DFT results

Within DLPNO-CCSD(T)/CBS//B3LYP-D4 plus ωB97M-V/SMD solvation with no outer waters, the reaction [MoO₂(OH)₂(H₂O)] + C₂H₅NO₂ ⇌ [MoO₂(C₂H₄NO₂)(OH)(H₂O)] + H₂O in aqueous solution (ligand, in any protonation state: glycinate) (remark: not checked against measurements, and ωB97M-V/SMD's mean absolute error on binding constants is 8.1 log units) is found to have a log_10 K (25 °C) of 5.2.
the formation of [SnCl₃(OH)(H₂O)₂] and H₂O from [SnCl₂(OH)₂(H₂O)₂], Cl⁻ and H⁺ in aqueous solution was studied in PBE0-D3(BJ)/SMD//B3LYP-D4 with no outer waters and a literature proton hydration energy (remark: not checked against measurements, and ωB97M-V/SMD's mean absolute error on binding constants is 8.1 log units), where its log_10 K (25 °C) equals 11.5.
the reaction [Hf(OH)₄(H₂O)₂] + C₃H₆O₃ ⇌ [Hf(C₃H₄O₃)(OH)₂(H₂O)₃] + H₂O in aqueous solution (ligand, in any protonation state: L-lactate) was studied in ωB97M-V/SMD//B3LYP-D4 with no outer waters (remark: not checked against measurements, and ωB97M-V/SMD's mean absolute error on binding constants is 8.1 log units), where its log_10 K (25 °C) equals 5.4 and its standard reaction Gibbs energy at 25 °C equals -30.6 kJ/mol.
the formation of [SbCl₂(OH)₂]⁻ from [SbCl(OH)₃]⁻, Cl⁻ and H⁺ in aqueous solution with release of H₂O was studied in LC-ωPBE-D3(BJ)/SMD//B3LYP-D4 with no outer waters and a literature proton hydration energy (remark: not checked against measurements, and ωB97M-V/SMD's mean absolute error on binding constants is 8.1 log units), where its log_10 K (25 °C) equals 11.5.
Within ωB97M-V/C-PCM//B3LYP-D4 with no outer waters and a literature proton hydration energy, the formation of [HfBr(OH)₃(H₂O)₂] and H₂O from [Hf(OH)₄(H₂O)₂], Br⁻ and H⁺ in aqueous solution (remark: not checked against measurements, and ωB97M-V/SMD's mean absolute error on binding constants is 8.1 log units) is found to have a log_10 K (25 °C) of 2.7.
Within PBE0-D3(BJ)/SMD//B3LYP-D4 with 12 explicit outer waters, the aqueous equilibrium [SiO(OH)3]⁻ + C6H6O3 ⇌ [Si(C6H5O3)(OH)4]⁻ (ligand, in any protonation state: maltolate) (remark: not checked against measurements, and ωB97M-V/SMD's mean absolute error on binding constants is 1.8 log units) is found to have a log_10 K (25 °C) of -5.0.
Within DLPNO-CCSD(T)/CBS//B3LYP-D4 plus ωB97M-V/SMD solvation with no outer waters, the aqueous-phase association [MoO₂(OH)₂(H₂O)] + H₃PO₄ ⇌ [MoO₂(H₂PO₄)(OH)(H₂O)₂] (ligand, in any protonation state: phosphate) (remark: not checked against measurements, and ωB97M-V/SMD's mean absolute error on binding constants is 8.1 log units) is found to have a log_10 K (25 °C) of 3.0.
Within ωB97M-V/SMD//B3LYP-D4 with no outer waters, the reaction [MoO₂(OH)₂(H₂O)] + C₆H₆O₂ ⇌ [MoO₂(C₆H₅O₂)(OH)(H₂O)] + H₂O in aqueous solution (ligand, in any protonation state: catecholate) (remark: not checked against measurements, and ωB97M-V/SMD's mean absolute error on binding constants is 8.1 log units) is found to have a log_10 K (25 °C) of 0.3 and a standard reaction Gibbs energy at 25 °C of -1.6 kJ/mol.
the aqueous equilibrium [MoO2(OH)2(H2O)] + HF ⇌ [MoO2F(OH)(H2O)2] was studied in PBE0-D3(BJ)/SMD//B3LYP-D4 with no outer waters (remark: not checked against measurements, and ωB97M-V/SMD's mean absolute error on binding constants is 8.1 log units), where its log_10 K (25 °C) equals 4.4.
the aqueous-phase association [BF(OH)₂] + HF ⇌ [BF₂(OH)(H₂O)] was studied in r²SCAN-D4/SMD//B3LYP-D4 with no outer waters (remark: not checked against measurements, and ωB97M-V/SMD's mean absolute error on binding constants is 8.1 log units), where its log_10 K (25 °C) equals 2.8.
Within DLPNO-CCSD(T)/CBS//B3LYP-D4 plus ωB97M-V/SMD solvation with no outer waters and a literature proton hydration energy, the reaction [Ta(SO₄)(OH)₃(H₂O)₂] + HSO₄⁻ + H⁺ ⇌ [Ta(SO₄)₂(OH)(H₂O)₃] + H₂O in aqueous solution (ligand, in any protonation state: sulfate) (remark: not checked against measurements, and ωB97M-V/SMD's mean absolute error on binding constants is 8.1 log units) is found to have a log_10 K (25 °C) of -6.7.
the aqueous equilibrium [Hf(OH)2(H2O)6]²⁺ + C2H5NO2 ⇌ [Hf(C2H5NO2)(OH)2(H2O)3]²⁺ + 3 H2O (ligand, in any protonation state: glycinate) was studied in ωB97M-V/SMD//B3LYP-D4 with 12 explicit outer waters (remark: not checked against measurements, and ωB97M-V/SMD's mean absolute error on binding constants is 1.8 log units), where its log_10 K (25 °C) equals 5.0 and its standard reaction Gibbs energy at 25 °C equals -28.3 kJ/mol.
Within r²SCAN-D4/SMD//B3LYP-D4 with no outer waters, the aqueous equilibrium [B(OH)3] + C3H4O4 ⇌ [B(C3H3O4)(OH)2(H2O)] (ligand, in any protonation state: malonate) (remark: not checked against measurements, and ωB97M-V/SMD's mean absolute error on binding constants is 8.1 log units) is found to have a log_10 K (25 °C) of -7.7.
Within DLPNO-CCSD(T)/CBS//B3LYP-D4 plus ωB97M-V/SMD solvation with no outer waters, the aqueous equilibrium [AsO2(HO2)2]⁻ + H2O2 + H2O ⇌ [As(HO2)3(OH)3]⁻ (ligand, in any protonation state: peroxide) (remark: not checked against measurements, and ωB97M-V/SMD's mean absolute error on binding constants is 8.1 log units) is found to have a log_10 K (25 °C) of -9.4.
the reaction of [Si(C₃H₂O₄)(OH)₃]⁻ with C₃H₄O₄ in water to give [Si(C₃H₂O₄)₂(OH)(H₂O)]⁻ and H₂O (ligand, in any protonation state: malonate) was studied in ωB97M-V/SMD//B3LYP-D4 with 12 explicit outer waters plus a DLPNO-CCSD(T) correction found without them (remark: not checked against measurements, and ωB97M-V/SMD's mean absolute error on binding constants is 1.8 log units), where its log_10 K (25 °C) equals 2.0.
the reaction [GeCl₃(OH)₃]²⁻ + Cl⁻ + H⁺ ⇌ [GeCl₄(OH)₂]²⁻ + H₂O in aqueous solution was studied in ωB97M-V/SMD//B3LYP-D4 with no outer waters and a literature proton hydration energy (remark: not checked against measurements, and ωB97M-V/SMD's mean absolute error on binding constants is 8.1 log units), where its log_10 K (25 °C) equals 5.4 and its standard reaction Gibbs energy at 25 °C equals -30.7 kJ/mol.
the reaction [Sb(OH)₃] + C₅H₈O₂ ⇌ [Sb(C₅H₇O₂)(OH)₂] + H₂O in aqueous solution (ligand, in any protonation state: acetylacetonate) was studied in PBE0-D3(BJ)/SMD//B3LYP-D4 with no outer waters (remark: not checked against measurements, and ωB97M-V/SMD's mean absolute error on binding constants is 8.1 log units), where its log_10 K (25 °C) equals -1.7.
[Zr(OH)₂(H₂O)₆]²⁺(aq) + HF(aq) ⇌ [ZrF(OH)(H₂O)₆]²⁺(aq) + H₂O was studied in r²SCAN-D4/SMD//B3LYP-D4 with no outer waters (remark: not checked against measurements, and ωB97M-V/SMD's mean absolute error on binding constants is 8.1 log units), where its log_10 K (25 °C) equals 10.5.
the 1:1 reaction of aqueous [SiO₂(OH)₂]²⁻ with dissolved C₂H₂O₄ yielding [Si(C₂O₄)(OH)₄]²⁻ (ligand, in any protonation state: oxalate) was studied in ωB97M-V/SMD//B3LYP-D4 with 12 explicit outer waters plus a DLPNO-CCSD(T) correction found without them (remark: not checked against measurements, and ωB97M-V/SMD's mean absolute error on binding constants is 1.8 log units), where its log_10 K (25 °C) equals 8.4.
Within LC-ωPBE-D3(BJ)/SMD//B3LYP-D4 with no outer waters, the reaction [Si(OH)₄] + C₆H₆O₃ ⇌ [Si(C₆H₅O₃)(OH)₃] + H₂O in aqueous solution (ligand, in any protonation state: maltolate) (remark: not checked against measurements, and ωB97M-V/SMD's mean absolute error on binding constants is 8.1 log units) is found to have a log_10 K (25 °C) of -1.9.
the aqueous equilibrium [TaF2(OH)4]⁻ + HF ⇌ [TaOF3(OH)(H2O)]⁻ + H2O was studied in PBE0-D3(BJ)/SMD//B3LYP-D4 with 12 explicit outer waters (remark: not checked against measurements, and ωB97M-V/SMD's mean absolute error on binding constants is 1.8 log units), where its log_10 K (25 °C) equals 7.3.
Within PBE0-D3(BJ)/SMD//B3LYP-D4 with no outer waters, the aqueous equilibrium [MoOF3(H2O)2] + HF ⇌ [MoOF3(HF)(H2O)] + H2O (remark: not checked against measurements, and ωB97M-V/SMD's mean absolute error on binding constants is 8.1 log units) is found to have a log_10 K (25 °C) of -4.8.
the aqueous equilibrium [TaO(OH)3(H2O)2] + C3H6O3 ⇌ [Ta(C3H4O3)(OH)3(H2O)] + 2 H2O (ligand, in any protonation state: L-lactate) was studied in DLPNO-CCSD(T)/CBS//B3LYP-D4 plus ωB97M-V/SMD solvation with no outer waters (remark: not checked against measurements, and ωB97M-V/SMD's mean absolute error on binding constants is 8.1 log units), where its log_10 K (25 °C) equals 6.8.
the reaction [HfCl₂(OH)₄]²⁻ + Cl⁻ + H⁺ ⇌ [HfCl₃(OH)₃]²⁻ + H₂O in aqueous solution was studied in PBE0-D3(BJ)/SMD//B3LYP-D4 with 12 explicit outer waters (remark: not checked against measurements, and ωB97M-V/SMD's mean absolute error on binding constants is 1.8 log units), where its log_10 K (25 °C) equals 1.8.